Formula & Space group & Theory & Remark & ΔE‡_diss(H$_{2}$S*, r²SCAN) [eV] & r²SCAN co-adsorption energy of adjacent H$_{2}$S fragments [eV] & Energy of the H$_{2}$S dissociation transition state with the r2SCAN functional [eV] \\
\hline
(100) Pd$_{5}$B$_{2}$ surface & C2/c, No. 15 & r²SCAN & on (100), next to Pd & 0.10 & -1.49 & -0.713 \\